Calculated properties

[r2SCAN with HSE06 band edges] GeSi3 (space group #115), Te at the Ge position (TeGe), chemically ordered alloy, growth conditions giving the lowest formation energy, Δμ(Te) = -0.21 eV, Δμ(Ge) = 0 eV with respect to elemental Te and Ge (remark: not checked against measurements): formation energy with Fermi level at valence band top (charge +2) = 1.08 eV, formation energy with Fermi level at valence band top (charge +1) = 1.71 eV, formation energy with Fermi level in mid gap = 2.00 eV
[PBEsol (partly with r2SCAN force constants) + T-matrix and Boltzmann transport] InP (indium monophosphide), Ni in an interstitial position (Ni_i), defect charge q = 0, n_def = 1 × 10^20 cm^-3, T = 300 K, RTA solution (remark: the same calculation in r2SCAN missed its lab check): phonon frequency (below which 50% of the heat is carried) = 0.90 THz, phonon mean free path (below which 50% of the heat is carried) = 510 nm
[CCSD(T)//PBE0-D3(BJ)] gas-phase reaction WO2(NMe2)2 → WO2H(NMe2) + MeN=CH2 (remark: not checked against measurements): reaction enthalpy at 298 K = 170.0 kJ/mol
[DFT (PBEsol)] sudburyite (PdSb) (space group P63/mmc): lattice constant a = 4.088 Å, lattice constant c = 5.575 Å [measured: a = 4.083, c = 5.602 Å (sudburyite)]
[r2SCAN meta-GGA] amorphous 1:2:1 indium-gallium-zinc oxide, Ga atom (bonded to 5 O; to 4 O without the defect; 3.62 Å from the defect) at an O vacancy (charge +2; the missing O was bonded to 3 Ga; nearest metals Ga at 2.5 Å, Ga at 2.6 Å, Ga at 2.8 Å, Zn at 3.5 Å and Ga at 3.6 Å) (remark: not checked against measurements; a learned potential made the glass; includes a lasting rearrangement of the glass; without the cell's charged background, about 0.2 eV higher per unit of positive charge; with the core hole its sign may differ): initial-state Ga 1s binding-energy shift (relative to its element's mean in the defect-free film) = 0.03 eV, initial-state Ga 1s binding-energy shift (relative to the same atom without the defect) = -0.13 eV
[LC-ωPBE-D3(BJ)/SMD//B3LYP-D4 with no outer waters] aqueous conversion of [SnF(OH)(H2O)2] (seesaw, singlet) to [SnF(OH)] (bent, singlet), balanced with H2O(l) (remark: not checked against measurements): standard Gibbs energy change at 25 °C = 7.2 kJ/mol
[PBE0-D3(BJ)//ωB97X-D3(BJ)] O atom loss from gaseous NiO2 to form NiO (remark: not checked against measurements; a ground state's spin is unsure): bond dissociation energy at 0 K = 3.08 eV
[r2SCAN+rVV10] Cl-terminated Ge(111) with one Cl per top-layer Ge atom, etch step (*Ge)2GeCl2 → the surface without it + GeCl2(g) (GeCl2 leaving; once the site has reacted with 1 HCl), in-plane supercell area: 1.25 nm2 (remark: not checked against measurements; includes the strain of a crowded layer): reaction energy (to the adsorbed products, before desorption) = 0.79 eV
[r2SCAN meta-GGA] an O vacancy near the interface of Al2O3 on GaN(0001), 2.7 Å into the amorphous Al2O3 from interface 1, the Ga face, (0001), of GaN against Al2O3, total charge +1, reaction: H in the O vacancy → the vacancy + H on a nearby anion (remark: one path at one site in one model; only H's modes are counted; not checked against measurements): zero-point correction to the forward barrier (with hydrogen) = -0.092 eV, zero-point correction to the forward barrier (with deuterium) = -0.065 eV, zero-point correction to the reverse barrier (with hydrogen) = -0.167 eV, zero-point correction to the reverse barrier (with deuterium) = -0.118 eV, zero-point correction to the reaction energy (with hydrogen) = 0.076 eV, zero-point correction to the reaction energy (with deuterium) = 0.054 eV
[RPBE//rev-vdW-DF2] conversion of (acac)Al(CH3CH(CH2)CH3)2* to (acac)Al(CH3CH(CH2)CH3)* plus CH3CH(CH2)CH3* on NiAl(110) terminated by both Al and Ni atoms, acac: acetylacetonate (remark: this method puts whole depositions too far uphill): reaction energy (each species adsorbed separately) = -0.89 eV
[PBEsol on rescaled r2SCAN geometries] Cu (copper) (space group #225), self-supporting film (orientation (110), thickness 0.76 nm), 6-atomic-layer slab, ordered F adsorption on the top side at a coverage of 5.5 × 10¹⁴ atoms/cm², conduction along [001] at 300 K (remark: not checked against measurements): ballistic conductance per width = 8.31 G₀/nm, ballistic conductance per cross-sectional area = 0.852 ×10¹⁵ S/m², ratio to the bulk's ballistic conductance per area = 0.762, ratio to the bulk's conductivity (at the same constant relaxation time) = 0.549, ratio to the clean film's ballistic conductance (along the same crystal direction) = 0.804
[HISS] α-quartz silicon(IV) oxide (space group #154), Fe in an interstitial position (Fe_i), spin state with total moment 4 μB for defect charge +2 and 3 μB for defect charge +1 (remark: one vibration describes it poorly; such values missed their lab check): Huang Rhys factor (charge +2, from the geometry of charge +1) = 50, effective phonon energy (charge +2, along the +2/+1 configuration coordinate) = 16 meV, Huang Rhys factor (charge +1, from the geometry of charge +2) = 69, effective phonon energy (charge +1, along the +2/+1 configuration coordinate) = 14 meV, emission width at 0 K (electron capture at charge +2) = 0.52 eV, emission width at 0 K (hole capture at charge +1) = 0.50 eV
[RPBE on rescaled r2SCAN geometries] NiSi (nickel monosilicide) (space group #62), sulfur trapped by the silicon vacancy, S coordinated by 6 Ni and 2 Si, vacancy formation energy included, S from H2S releasing H2, removed Si referenced to elemental Si (remark: not checked against measurements): solution energy (without zero-point energy) = 1.56 eV, solution energy (with zero-point energy from r2SCAN) = 1.48 eV
[B2GP-PLYP-D3(BJ)//ωB97X-D3(BJ)] the gas-phase ion-pair formation e⁻ + GeMeCl2 → GeCl2⁻ + CH3⁺ + e⁻ (remark: not checked against measurements): thermochemical threshold energy at 0 K = 9.59 eV
[r2SCAN meta-GGA] amorphous In-Ga-Zn oxide (In:Ga:Zn = 3:2:1), O atom (bonded to 3 In; 3.96 Å from the defect) at interstitial H (charge +1; as a hydroxyl; nearest metals In at 2.5 Å, In at 2.7 Å, In at 2.7 Å, In at 2.9 Å and Ga at 2.9 Å) (remark: not checked against measurements; a learned potential made the glass; without the cell's charged background, about 0.2 eV higher per unit of positive charge; with the core hole its sign may differ): initial-state O 1s binding-energy shift (relative to its element's mean in the defect-free film) = 0.20 eV, initial-state O 1s binding-energy shift (relative to the same atom without the defect) = 0.23 eV
[DD-PBE0] V_O in amorphous Ga-Zn-O (Ga:Zn = 1:1 at. ratio), 162-atom supercell, sample 2, E_F at the CBM, referenced to ½O2 (remark: a learned potential made the glass; not checked against measurements; corrected for the glass's own relaxation): lowest formation energy plus long-range migration barrier (charge +2) = 5.67 eV